rhombohedral LAO in No. 167, Co dopant on an Al site (Co_Al) by HSE06 (remark: a charge may not be stable; this method missed its lab check) => maximum stable charge state, q_max 2 e